crystal & symmetry & theory & remark & MgZnGeS$_4$–MgZnSiS$_4$ mixing energy (Imma endmembers as reference) [meV/atom] \\
\hline
Mg2Zn2SiGeS8 & C2/m & HSE06+D3(BJ) & doubtful: it includes the strain energy of another functional's geometry & 0.586 \\